Formula  Space group  Case  Method  Result
TlSe-type InGaTe₂  -  Cu_Ga, sublattice concentration 1/8  DFT-HSE06  computed E_LUMO − E_HOMO 0.000 eV
Co₃C₂Se₂O₁₀  C2/m, no. 12  Fe_Co (site 1 of 2), sublattice concentration 1/6  PBEsol+DMFT  highest long-lived on-site d-electron moment in the paramagnetic (PM) phase 3.853 Bohr magnetons; largest instantaneous d-electron local moment 3.873 Bohr magnetons